{"formula": "In2K2AsP", "sg": "P-1", "xc": "r²SCAN+D3(BJ)", "remark": "doubtful", "electron band mass [m0]": 0.22}